Calculated properties

crystal & symmetry & case & theory & remark & result \\
\hline
Na$_2$LiRhH$_6$ & P$\bar{3}$m1 & - & WC & - & computed smallest direct gap 3.010 eV \\
Cu$_2$BiMnSe$_4$ & I$\bar{4}$2m & - & r²SCAN & - & density of states within about 0.2 eV of the Fermi level 0.337 states/eV per atom; spin polarisation near the Fermi level 74.57 %; largest spin moment on one atom 4.203 μB \\
MnFe$_2$CoNi & Fmm2 & - & PET-OMat-S (machine-learned potential) & without LO-TO splitting & top optical phonon 290 cm⁻¹ \\
In$_2$Se (indium(I) selenide) & C2/m & - & PBEsol & - & energy of formation -0.28 eV per atom \\
Zn$_5$CdB$_2$P$_2$O$_{14}$ & P1 & - & HSEsol & - & computed band gap 4.84 eV \\
VOF$_2$ (vanadyl difluoride) & Imm2 & up-up-down-down spin configuration & r2SCAN+D3(BJ) & - & net moment 0.00 μB per atom \\
Na4AlGaF10 & C2/m & - & PBEsol & - & computed smallest direct gap 5.667 eV \\
Co2Pd6Ni & Fmmm & -1.5% biaxial strain in the (001) plane & r²SCAN & - & lattice constant a 3.779 Å; lattice constant b 11.07 Å; lattice constant c 11.75 Å; density 11.02 g/cm³; mean distance to the nearest neighbour 2.571 Å; shortest distance from Pd to its first shell of neighbours 2.570 Å \\
Ru$_5$CoNi$_2$ & I4/mmm & at a pressure of 16 GPa & r2SCAN+SOC & - & computed band gap 0.00 eV \\
Ca$_2$Ni$_3$As & R$\bar{3}$m & - & HSE06 & - & computed band gap 0.00 eV \\
ordered Hf$_{0.75}$Ti$_{0.25}$O$_2$ & Pm$\bar{3}$m & - & LDA & - & energy of formation -3.81 eV per atom \\
Fe$_6$Co$_2$Pt$_3$Ni & Amm2 & (100) biaxial strain, ε = +0.75% & SevenNet-l3i5 (machine-learned potential) & - & volume 12.8 Å³ per atom \\
CoPtNi2Si4 & I4mm & - & r²SCAN & - & volume 12.0 Å³ per atom \\
Ag$_3$Cd$_2$PO$_6$ & C2/m & - & r2SCAN-L & - & computed smallest direct gap 0.498 eV \\
CsKNaSb & P$\bar{3}$m1 & - & r²SCAN & without LO-TO splitting & top optical phonon 143 cm⁻¹ \\
CrMo3C2N2 & P-6m2 & - & PBEsol & - & reflectance at 589 nm 56.92 %; refractive index at 589 nm 3.685; refractive index at 193 nm 2.308 \\